Simulation summary

According to r2SCAN+rVV10, Mo(111) [Im-3m]/CaCd2As2(0001) [P-3m1] has a shortest distance across of 2.57 Å and an interface dipole of 0.09 eV.

According to r2SCAN+rVV10, NbPd3(112) [I4/mmm]/AlN(11-20) [P63mc] has a shortest distance across of 2.01 Å and an interface dipole of 0.90 eV.

At the r2SCAN+rVV10 level, Cmcm TiSi2(010) on R-3m Sb2Te3(0001) shows a shortest distance across of 2.70 Å and an interface dipole of -0.64 eV.

At the r2SCAN+rVV10 level, Zn(0001) [P63/mmc]/NdPdBi(110) [F-43m] shows a shortest distance across of 2.61 Å and an interface dipole of 0.76 eV.

At the r2SCAN+rVV10 level, Pnma Pt2Ge3(100) on P-3m1 MgAl2C2(10-11) shows a shortest distance across of 2.21 Å and an interface dipole of 1.16 eV.

At the r2SCAN+rVV10 level, ZrTe5(021) [Cmcm]/Ge2ON2(100) [Cmc21] shows a shortest distance across of 2.09 Å and an interface dipole of -3.29 eV.

According to r2SCAN+rVV10, LaMg2(110) [Fd-3m]/La2SiO5(10-1) [P21/c] has a shortest distance across of 2.03 Å and an interface dipole of 1.00 eV.

At the r2SCAN+rVV10 level, Pm(0001) [P63/mmc]/SiC(110) [F-43m] shows a shortest distance across of 2.32 Å and an interface dipole of -1.95 eV.

At the r2SCAN+rVV10 level, Cu(100) [Fm-3m]/ScN(100) [Fm-3m] shows a shortest distance across of 2.05 Å and an interface dipole of 1.31 eV.

At the r2SCAN+rVV10 level, CuAu3(100) [Pm-3m]/BaZnF4(010) [Cmc21] shows a shortest distance across of 2.26 Å and an interface dipole of 0.92 eV.

According to r2SCAN+rVV10, ZrC(100) [Fm-3m]/TiS2(0001) [P-3m1] has a shortest distance across of 2.74 Å and an interface dipole of -1.83 eV.

At the r2SCAN+rVV10 level, Zr3AlN(001) [Cmcm]/Ge2ON2(100) [Cmc21] shows a shortest distance across of 2.13 Å and an interface dipole of -2.85 eV.

According to r2SCAN+rVV10, P6422 TaSi2(0001) on P-3m1 La2O2Se(0001) has a shortest distance across of 1.77 Å and an interface dipole of 1.80 eV.

At the r2SCAN+rVV10 level, Pm-3m LaZn(100) on Pnma Cs2S(100) shows a shortest distance across of 2.29 Å and an interface dipole of 3.01 eV.

According to r2SCAN+rVV10, TiSi2(010) [Cmcm]/AgInTe2(110) [I-42d] has a shortest distance across of 2.58 Å and an interface dipole of -0.94 eV.

At the r2SCAN+rVV10 level, Mo(110) [Im-3m]/MoS2(0001) [P63/mmc] shows a shortest distance across of 2.38 Å and an interface dipole of -0.32 eV.